{"compound": "TaSi₂", "space_group": "P6₂22", "system": "randomly distributed substitutional Si on Ta sites, defect-to-lattice-site ratio 3.2:100, corresponding to 10% of the tantalum positions", "method": "DFT (PBEsol)", "remark": "many defects may have changed form on relaxing", "density [g/cm³]": 8.58, "volume change from the perfect crystal with as many sites (uncertain by 0.5 points or more) [%]": 0.3}
{"compound": "non-crystalline Ir₆₅Al₃₅", "system": "quenched from the melt", "method": "DFT (PBEsol)", "remark": "a learned potential made the glass", "density [g/cm³]": 15.4}
{"compound": "P21/c monoclinic phase of HfO₂ with Ca dopants at 6.25% of cation sites and charge-neutralizing O vacancies at 3.12% of sites", "system": "epitaxially strained to the (001) plane of the polar phase at 0% biaxial strain, in its own lowest-energy orientation, single Hf₃₀Ca₂O₆₂ SQS", "method": "r²SCAN+rVV10", "density [g/cm³]": 9.699, "effective polar phonon frequency [cm-1]": 343}
{"compound": "tetragonal HfO₂:Si (P42/nmc, Si at 6.25% of cations)", "system": "epitaxially strained to the (111) plane of the polar phase at -2% biaxial strain, in its own lowest-energy orientation, single Hf₃₀Si₂O₆₄ SQS", "method": "r²SCAN+rVV10", "remark": "the tetragonal cell is distorted, and is tetragonal only on average", "density [g/cm³]": 10.077, "effective polar phonon frequency [cm-1]": 271}
{"compound": "am-Cu₅₀Zr₅₀", "system": "non-spin-polarized", "method": "RPBE on rescaled r²SCAN cells", "remark": "not checked against measurements; a learned potential made the glass", "density [g/cm³]": 7.07}
{"compound": "polar orthorhombic (Pca21) HfO₂ with La on 12.5% of the cation sites and compensating vacancies on 3.12% of the O sites", "system": "(001) epitaxial film, 0% biaxial strain, alloy modeled by one Hf₂₈La₄O₆₂ SQS", "method": "r²SCAN+rVV10", "density [g/cm³]": 9.844, "effective polar phonon frequency [cm-1]": 275}
{"compound": "Ru", "space_group": "P6₃/mmc", "system": "randomly distributed substitutional P on Ru sites, 12.0 for every 100 atomic sites of the perfect crystal", "method": "DFT (PBEsol)", "density [g/cm³]": 11.7, "volume change from the perfect crystal with as many sites (uncertain by 0.5 points or more) [%]": -0.5}
{"compound": "amorphous SiO2", "method": "r²SCAN+rVV10", "remark": "a learned potential made the glass", "density [g/cm³]": 2.24}
{"compound": "Al₃Zr", "space_group": "I4/mmm", "system": "antisite mixing between the sublattices, D0_23 structure, long-range order parameter S = 0.00 (1 = ordered, 0 = random)", "method": "DFT (PBEsol)", "remark": "the lattice partly rebuilt itself on relaxing; a cell changed shape, which a film might not allow", "density [g/cm³]": 4.00, "volume change from the perfect crystal with as many sites (uncertain by 0.5 points or more) [%]": 4.8}
{"compound": "amorphous silicon oxycarbide with 9% C and no H (modelled as Si42C10O64)", "system": "over 5 cells of 116 atoms", "method": "r²SCAN+rVV10", "remark": "the glass is a bond-switching model", "density [g/cm³]": 2.39}
{"compound": "P21/c Hf₀.₅Zr₀.₅O₂ with 6.25% of the cations replaced by Ca and 6.25% by W", "system": "stress-free, Hf₁₄Zr₁₄Ca₂W₂O₆₄ SQS supercell, one configuration", "method": "r²SCAN+rVV10", "density [g/cm³]": 7.849, "effective polar phonon frequency [cm-1]": 336}
{"compound": "wurtzite AlN with Mg on 4.17% of the cation sites and Ge on 4.17% of the cation sites", "system": "stress-free, one quasi-random Al44Mg2Ge2N48 cell", "method": "r²SCAN+rVV10", "density [g/cm³]": 3.390, "effective polar phonon frequency (perpendicular to c) [cm-1]": 669, "effective polar phonon frequency (along c) [cm-1]": 615}
{"compound": "solid Ni(C6H14NO)2 (C6H14NO has SMILES CN(C)C(C)(C)C[O-])", "system": "molecular crystal, space group Pbca, 4 formula units per primitive cell", "method": "rev-vdW-DF2", "density [g/cm³]": 1.428, "shortest lattice constant [Å]": 7.239, "middle lattice constant [Å]": 10.590, "longest lattice constant [Å]": 17.663, "lowest optical phonon wavenumber at Γ [cm-1]": 25}
{"compound": "monoclinic (P21/c) ZrO2", "system": "clamped to the polar phase's (011) plane at +2% biaxial strain, in its own lowest orientation", "method": "r²SCAN+rVV10", "density [g/cm³]": 6.121, "effective polar phonon frequency [cm-1]": 331}
{"compound": "P21/c monoclinic phase of ZrO₂ with Y dopants at 6.25% of cation sites and charge-neutralizing O vacancies at 1.56% of sites", "system": "epitaxially strained to the (001) plane of the polar phase at 0% biaxial strain, in its own lowest-energy orientation, single Zr₃₀Y₂O₆₃ SQS", "method": "r²SCAN+rVV10", "density [g/cm³]": 5.783, "effective polar phonon frequency [cm-1]": 348}
{"compound": "solid Ti(C5H5)(C3H3N2)Cl2 (C3H3N2 has SMILES c1cn[n-]c1)", "system": "Pbca molecular crystal, 8 f.u. per primitive cell", "method": "rev-vdW-DF2", "density [g/cm³]": 1.689, "shortest lattice constant [Å]": 7.112, "middle lattice constant [Å]": 11.912, "longest lattice constant [Å]": 23.301}